| crystal | space group | method | remark | B0 [GPa] |
|---|---|---|---|---|
| Al₃B₃As₄Sb₂ | P3m1 | PBEsol | - | 81 |
| WRu₂Zn | P4/mmm | PBEsol | - | 256 |
| Ba6GaBiSb | P-6 | PET-MAD-S 1.6 (machine-learned potential) | - | 23 |
| IrInO₄ | P2/c | SevenNet-l3i5 (machine-learned potential) | - | 157 |
| IrPtCo6Ni2 | Pm | r2SCAN | - | 229 |
| Al₄Si₂SeS | I4̄ | MACE-MPA-0 (machine-learned potential) | - | 76 |
| CoAlF₆ | R3̄ | PET-OMat-S (machine-learned potential) | - | 34 |
| Ti2MoCu | P4/mmm | EAM (force field) | doubtful: it relaxed to a cell whose proportions differ from the given one's by over 8% | 134 |
| Pt2Co4Ni3IrAl10 | Cm | MACE-MPA-0 (machine-learned potential) | - | 188 |
| ZnGeSe | P3m1 | PBEsol | - | 64 |
| Ag₂In₄BiSbTe₄ | C222 | r2SCAN | - | 41 |
| TaNbTe8 | P422 | PBEsol | - | 40 |
| Mg₂Ga₂S₂Se₃ | P3̄m1 | PET-OMat-S+D3(BJ) (machine-learned potential) | - | 39 |
| Zn₅SSe₂Te₂ | I4̄m2 | PBEsol | - | 61 |
| Zn₃S₂Te | Imm2 | PBEsol | - | 67 |
| La₄GaSb | C2/c | MACE-MPA-0 (machine-learned potential) | - | 34 |
| BaSbAs | P21/m | PBEsol | - | 25 |
| CsRbSr₂Cl₆ | Cmmm | PBEsol | - | 23 |
| IrRh₂Pt | P4/mmm | PBEsol | - | 315 |
| FeIr₂Pd | R3̄m | SevenNet-l3i5 (machine-learned potential) | - | 258 |
| RbNaMg₂Bi₂ | P4mm | PBEsol | - | 17 |
| NiCu₃Al₂ | P3m1 | MACE-MPA-0 (machine-learned potential) | - | 120 |
| LaPtPdIn | R3m | PET-OMat-S (machine-learned potential) | - | 84 |
| PdInPb | Ima2 | PBEsol | - | 86 |